With r2SCAN+rVV10 with HSE06 band edges, we obtain for LaSeF(10$\bar{1}$0) (P6$_{3}$/mmc) deposited on Sb$_{2}$Se$_{3}$(100) (Pnma) a valence band offset E$_{v}$(LaSeF) − E$_{v}$(Sb$_{2}$Se$_{3}$) of 0.137 eV and a conduction band offset E$_{c}$(LaSeF) − E$_{c}$(Sb$_{2}$Se$_{3}$) of 1.24 eV.

With r2SCAN+rVV10, we obtain for Ni$_{3}$Se$_{2}$(10$\bar{1}$1) (R32) deposited on Ba$_{3}$V$_{2}$O$_{8}$(0001) (R$\bar{3}$m) (remark: this method failed a lab check: work of separation) an ideal work of separation (W$_{sep}$) of 0.337 J m⁻².

Calculations on P63/mmc TaS2(0001) on I4/mcm CoSn2(110) with r2SCAN+rVV10 yield an ideal work of separation (W$_{sep}$) of 0.803 J m⁻², a minimum atom–atom distance between film and substrate of 2.40 Å and a ΔΦ (TaS$_{2}$ relative to CoSn$_{2}$) of 1.56 eV.

With r2SCAN+rVV10, we obtain for Ti$_{2}$AlC(0001) (P6$_{3}$/mmc) deposited on ZnSb$_{2}$O$_{6}$(101) (P4$_{2}$/mnm) a minimum atom–atom distance between film and substrate of 1.91 Å and an interfacial dipole shift of -0.869 eV.

Calculations on tetragonal Ca$_{3}$MgHf$_{3}$ZrO$_{12}$ (P4$_{1}$, tetragonal) with r2SCAN yield a volumetric mass density of 6.41 g/cc, a formation energy with respect to competing phases of 39 meV per atom and a cohesive energy of 6.90 eV atom⁻¹.

Calculations on the ZnTe–InAs$_{0.5}$P$_{0.5}$ heterointerface, (110) orientation, at the in-plane lattice constant of GaSb with HSE06+SOC yield a valence band offset E$_{v}$(ZnTe) − E$_{v}$(InAs$_{0.5}$P$_{0.5}$) of 0.00714 eV, a theoretical band gap of ZnTe of 1.95 eV and a theoretical band gap of InAs$_{0.5}$P$_{0.5}$ of 0.526 eV.

Calculations on ML GaTe on a RuO$_{2}$(110) electrode with r2SCAN+rVV10 yield an unrelaxed interfacial cleavage energy of 0.422 J m⁻², an interlayer spacing at the contact of 2.36 Å, a contact work function of 5.47 eV and a vacuum level change (sheet-covered minus bare surface) of -0.573 eV.

With r2SCAN+rVV10 with HSE06 band edges, we obtain for Fddd TiSi2(001) on Pm-3m BaSnO3(100), fit 3 (remark: this method failed a lab check: a barrier's change between two metals on one substrate) a barrier height Φ$_{Bn}$ of -0.736 eV and a barrier height Φ$_{Bp}$ of 3.32 eV.

Calculations on Mg2ZrN2 (P-3m1) with vdW-DF-cx yield an atomic volume of 13.6 Å³/atom.

With r2SCAN+rVV10, we obtain for CuSe$_{2}$(001) (Pnnm) deposited on GaN(10$\bar{1}$0) (P6$_{3}$mc), lattice match 2 a minimum atom–atom distance between film and substrate of 1.95 Å and an interfacial dipole shift of 0.577 eV.

Calculations on Ti$_{2}$AlN(0001) (P6$_{3}$/mmc) deposited on ZnSb$_{2}$O$_{6}$(101) (P4$_{2}$/mnm) with r2SCAN+rVV10 yield a minimum atom–atom distance between film and substrate of 1.91 Å and an interfacial dipole shift of -0.979 eV.

Calculations on Ccce AuSn4(010) on P63mc CdS(10-10) with r2SCAN+rVV10 (remark: this method failed a lab check: work of separation) yield an ideal work of separation (W$_{sep}$) of 0.614 J m⁻².